(100) WLiNa₃O₅ surface [P1̄, no. 2], film 10.4 angstroms in thickness / r2SCAN / ionization potential 3.48 eV
Mg2HgZn2Te5 [Imm2], (100) surface, 8.9 Å film / r2SCAN / ionization potential 5.62 eV
(010) Cd₃O₂S surface [Cc, no. 9], film 11.3 angstroms in thickness / AM05 / ionization potential 5.80 eV
(112̄0) Zn₂Hg₂SeTe₃ surface [P3m1, no. 156], film 10.9 angstroms in thickness / WC / ionization potential 5.13 eV
barium monoxide (BaO) [P6₃/mmc, no. 194], (101̄0) face, film 7.8 angstroms in thickness / r2SCAN / ionization potential 2.91 eV [observed: BaO (Fm-3m): ionisation energy 5 eV (photoemission threshold)]
(001) thenardite-type cadmium orthosilicate surface, film 5.9 angstroms in thickness / PBEsol / ionization potential 6.81 eV
(112̄0) LiKS surface [P6₃/mmc, no. 194], film 8.3 angstroms in thickness / BEEF-vdW / ionization potential 4.42 eV
(110) CrEuO₄ surface [I4₁/amd, no. 141], film 7.7 angstroms in thickness / HISS / ionization potential 7.15 eV
Pt₃HfSe₈ [C2/m, no. 12], freestanding sheet, 1L / LDA / ionization potential 5.39 eV
In4P3As [P3m1], (11-20) surface, 4.2 Å film / HISS / ionization potential 6.21 eV
(010) CsBC₂F₈ surface [P2₁/m, no. 11], film 11.3 angstroms in thickness / HSE06 / ionization potential 8.52 eV
(100) Hg₄CdSe₂Te₃ surface [I4̄m2, no. 119], film 4.5 angstroms in thickness / r2SCAN / ionization potential 5.38 eV
Cu2InGaSe2Te2 [C2], (100) surface, 11.8 Å film / HSE06 / ionization potential 5.24 eV
lead hafnate (PbHfO₃) [C2/m, no. 12], (110) face, film 14.9 angstroms in thickness / r2SCAN / ionization potential 5.14 eV
K2GeF6 [Fm-3m], (110) surface, 5.8 Å film / GAM / ionization potential 8.44 eV
Y2AuP2O [C2/m], (110) surface, 3.8 Å film / SG4 / ionization potential 5.17 eV
(100) B₂NP surface [Pmn2₁, no. 31], film 4.3 angstroms in thickness / PBEsol / ionization potential 5.90 eV
Al3PAs2 [C2], (100) surface, 5.9 Å film / HSE06 / ionization potential 5.80 eV
(100) IrRuBaGe₂ surface [I4̄m2, no. 119], film 8.5 angstroms in thickness / TASK / ionization potential 3.43 eV
SrSbO2Cl [P21/m], (010) surface, 8.3 Å film / HSEsol / ionization potential 6.12 eV
(010) Mg₂RaS₃ surface [Immm, no. 71], film 13.0 angstroms in thickness / r2SCAN / ionization potential 4.93 eV
RbCdGeAs2 [P-1], (110) surface, 12.5 Å film / PBEsol / ionization potential 3.77 eV
(010) double perovskite ZrLa₂MgO₆ surface, film 8.6 angstroms in thickness / HSE06 / ionization potential 6.45 eV
(112̄0) MgLiH₃ surface [R3̄, no. 148], film 9.9 angstroms in thickness / r2SCAN / ionization potential 5.58 eV